First-principles data

crystal	system	method	remark	work function [eV]
PdTa₂S₃TeSe₂	2D sheet	DFT (PBEsol)	doubtful	5.41